Computed values

DFT-r2SCAN run on Li3Sc2TiS6 in C2/m, #12 finished: dNN(Ti–S) = 2.48 Å, dNN(Sc–S) = 2.56 Å, dNN(Li–S) = 2.61 Å
r2SCAN+rVV10 run on TlNbH2Cl8 in P-1 finished: conduction-band effective mass 16° off the ac-plane normal = 1.8 m₀, effective mass mn* for electrons 16° away from the a axis = 3.5 m₀, electron m* at 2° relative to the a–b plane normal = 13 m₀
r2SCAN+U run on monoclinic perovskite bismuth manganese trioxide in C2/c, #15 finished: rate of change of the band gap with pressure = -59.9 meV/GPa, computed band gap volume deformation potential = 6.06 eV, computed direct-gap volume deformation potential aV = 5.71 eV, logarithmic derivative of the magnetic moment with respect to volume = 0.14, K = 101 GPa
r2SCAN+rVV10 run on Rb5N2I4 in P2/m finished: magnetization M = 0.09 μB/atom